Simulation summary

wadeite-type O₉Si₃TiTl₂ was studied in r2SCAN+rVV10, where its net magnetic moment μ equals 0.00 μ_B/atom.
Within r²SCAN, NOTi₂ in R3̄m is found to have a net magnetic moment μ of 0.00 μ_B/atom.